First-principles data

gas-phase dissociation AlMe(Me-amd) → AlMe + Me-amd, Me-amd: N,N'-dimethylacetamidinato by CCSD(T)//ωB97X-D3(BJ) (remark: not checked against measurements) -> bond dissociation energy at 0 K 3.38 eV